Simulation summary

Formula & Space group & Method & Result \\
\hline
Ag$_{2}$Cu$_{2}$O$_{3}$ & I4$_{1}$/amd, No. 141 & r²SCAN shifted to the HSE06 gap & computed onset above band gap 0.18 eV; onset of direct absorption at 10 per μm 2.65 eV; direct absorption at 589 nm 0.00 per μm; efficiency of an ideal solar cell 0.5 μm thick by direct absorption 13.3 % \\
MgGaAlTe$_{3}$Se & P1, No. 1 & r²SCAN+rVV10 & elastic constant (C24) 2.9 GPa; elastic constant (C25) 0.5 GPa; elastic constant (C26) 1.6 GPa; elastic constant (C34) 2.6 GPa; elastic constant (C35) -2.8 GPa; elastic constant (C36) 0.1 GPa \\
SrPb2US6 & R3 & r²SCAN+rVV10 & mean Bader charge (Sr) 1.55 e; mean Bader charge (Pb) 1.12 e; mean Bader charge (U) 2.20 e; mean Bader charge (S) -1.00 e \\
Ti$_{5}$TaO$_{12}$ & C2/m, No. 12 & r²SCAN+U shifted to the HSE06 gap & onset of direct absorption at 10 per μm 1.60 eV; efficiency of an ideal solar cell 0.5 μm thick by direct absorption 16.9 % \\